Computed values

Task: estimate the r2SCAN+rVV10 result for an M-phase (P21/c) HfO2 (-101) film with 8 layers of metal ions and vacuum on both sides (with 1 HF taken up on each face per 35 Å² cell) (remark: not checked against measurements; sensitive to the arrangement of H; the k-mesh can miss a band edge).
Answer: ionisation energy (mean of both faces) 7.69 eV, electron affinity (mean of both faces) 2.99 eV and calculated band gap (counting any surface states) 4.70 eV

Q: What does one-shot HSE06 on r2SCAN+rVV10 orbitals and geometries give for an unsupported (100) nanosheet comprising 6 cationic layers of orthorhombic Pca21-Hf0.5Zr0.5O2 (polar axis c, Hf and Zr in alternate planes, at -3% biaxial strain, bare) (remark: this method missed its lab check; the k-mesh can miss a band edge)?
A: The ionisation energy (from the bulk band edge, polarization's positive face) is 8.71 eV and the ionisation energy (from the bulk band edge, polarization's negative face) is 8.90 eV.

Q: What does r2SCAN+rVV10 give for a free-standing (001) film of 8 cation layers cut from monoclinic (P21/c) ZrO2 (with 2 × (O replaced by 2 F) on each face per 27 Å² cell) (remark: not checked against measurements; the k-mesh can miss a band edge)?
A: The ionisation energy (mean of both faces) is 9.40 eV, the electron affinity (mean of both faces) is 5.16 eV and the calculated band gap (counting any surface states) is 4.24 eV.